Calculated properties

* (100) AgCuS surface [Pnma, no. 62], 4.0 Å thick: PBEsol ionization potential 3.51 eV
* Bi2SSe2 [R3m], sheet, 1 layer: HSE06+D3 (remark: doubtful) ionization potential 6.78 eV
* (010) InAl2Sb3 surface [Imm2, no. 44], 13.3 Å thick: PBEsol electron affinity 4.20 eV
* (0001) NiAl6 surface [R-3, no. 148], 11.2 Å thick: r2SCAN mean distance to the nearest neighbour 2.628 Å, distance between the film's outermost nuclei 8.989 Å, shortest distance between two atoms 2.489 Å
* PbSe2 [I4/mcm, no. 140], Sb on the Se site, on 1 of 16 sublattice sites: r2SCAN substitution energy 0.99 eV
* Mg6CuGa2 [P-62m, no. 189], neutral Mg vacancy defect (12-fold site), 27-atom supercell, elemental reference states: HSE06 (remark: doubtful: it includes the strain energy of another functional's geometry) formation energy 0.96 eV
* In2AlPAs2 [Pm, no. 6]: TPSSh onset of strong absorption (10 per μm) 2.505 eV, reflectance at 589 nm 31.58 %, refractive index at 589 nm 3.542, extinction coefficient at 589 nm 0.279, refractive index at 193 nm 1.574, extinction coefficient at 193 nm 2.591
* CaLa2Cu3 [P4/mmm, no. 123], Sr on the La site, on 1 of 8 sublattice sites: PBEsol density of states within about 0.4 eV of the Fermi level 0.806 states/eV per atom
* Ti4CrAlN2 [P-6m2, no. 187], neutral Al vacancy defect, 32-atom supercell: HSE12s net spin moment of the cell 15.45 μB, largest spin moment on one atom 3.581 μB
* Cu2Sn3, film with its surfaces parallel to the (0001) planes, t ≈ 13 Å, outermost Sn atoms replaced with Sb: PBEsol mean distance to the nearest neighbour 2.654 Å, height between the outermost atoms 10.83 Å, distance from a replaced site to the nearest atom of the rest of the film 2.683 Å
* PdPt3O2Cl4 [C2/m, no. 12]: PBEsol+DMFT calculated band gap 0.00 eV
* ordered Sr0.5Ca0.5Si2 [P-3m1, no. 164], Na on the Ca site, on 1 of 4 sublattice sites: PBEsol substitution energy 1.45 eV